VPd5Si in P4/mmm
functional: DFT-PBEsol
aggregate shear-wave velocity VS: 2.874 km/s
Debye characteristic temperature from elastic data: 392.9 K

ordered Ir2Mg0.5Zn0.5Ti in I4/mmm
functional: PET-MAD-S 1.6 (machine-learned potential)
remark: without LO-TO splitting
highest Γ-point phonon frequency: 354 cm-1

Mg3MoO6 in C2/m
functional: PET-OMAD-S (machine-learned potential)
remark: without LO-TO splitting
highest Γ-point phonon frequency: 792 cm-1

HfWTi2Si4 in Pmm2, at 6 GPa
functional: PET-MAD-S 1.6 (machine-learned potential)
volume: 14.9 Å^3/atom

CdSc2HfO6 in P-6m2
functional: DFT-HSE06
density of electronic states g(E) within roughly 0.2 eV on either side of the Fermi level: 0.057 states/eV per atom

ordered Ir3In0.5Al0.5 in P4/mmm
functional: DFT-r2SCAN
volume: 14.8 Å^3/atom

Zr2SnTiTe8 in C2/m
functional: rev-vdW-DF2
computed E_gap: 0.00 eV

GeSb6S10 in R-3m, -1.5% biaxial strain in the (0001) plane
functional: r2SCAN+rVV10
E_strain: 4.160 meV atom⁻¹
average in-plane stress (tensile positive): -1.853 GPa